Calculated properties

| Crystal | Theory | Result |
|---|---|---|
| AlAs, doped with 10^19.5 cm⁻³ Be, grown at 900 °C with anion share 0.65 | Our DFT code (r²SCAN) | log10 p (cm^-3) 19.50; thermal ionisation energy of the acceptor 0.0578 eV; solute supersaturation Δμ -0.247 eV |
| InAs with 47% GaAs, doped with 10^18.45 cm⁻³ Cd, grown at 800 °C with anion share 0.2 and 10^−1 bar of hydrogen, annealed at 400 °C | VASP (PBEsol) | log10 p (cm^-3) 18.53; thermal ionisation energy of the acceptor 0.0203 eV; base-10 logarithm of the compensating charge per cubic centimeter 13.22; solute supersaturation Δμ -0.411 eV |
| GaSb, doped with 10^20.37 cm⁻³ Zn, grown at 700 °C with anion share 1 and 10^−1 bar of hydrogen, annealed at 400 °C | VASP (PBEsol) | log10 p (cm^-3) 20.37; thermal ionisation energy of the acceptor 0.0105 eV; solute supersaturation Δμ -0.377 eV |
| GaP, doped with 10^17.1 cm⁻³ Zn, grown at 620 °C with anion share 0.55 | VASP (PBEsol) | log10 p (cm^-3) 17.07; thermal ionisation energy of the acceptor 0.0404 eV; solute supersaturation Δμ -0.989 eV |
| BAs, doped with 10^19.25 cm⁻³ Be, grown at 900 °C with anion share 1 | HSE (25% exact exchange, 33% in cubic BN) defect energies in mass action | log10 p (cm^-3) 19.25; solute supersaturation Δμ 0.132 eV |
| BP doped to 10^17.11 cm⁻³ with carbon and heat-treated at 700 °C following growth at 1100 °C in 10^−1 bar of hydrogen with the anion chemical potential a fraction 0 of the way from the anion-poor to the anion-rich limit | VASP (PBEsol) | log10 p (cm^-3) 17.06; thermal ionisation energy of the acceptor 0.0616 eV; base-10 logarithm of the compensating charge per cubic centimeter 14.92; solute supersaturation Δμ -0.279 eV |
| as-grown cubic BN with 10^18.8 cm⁻³ Be doping (growth conditions: 1700 °C, anion share 1) | VASP (PBEsol) | log10 p (cm^-3) 18.11; solute supersaturation Δμ -0.891 eV |
| GaAs–5% GaP solid solution with 10^19.05 cm⁻³ Be doping, grown at 850 °C (anion share 0.53) | Our DFT code (r²SCAN) | log10 p (cm^-3) 18.94 |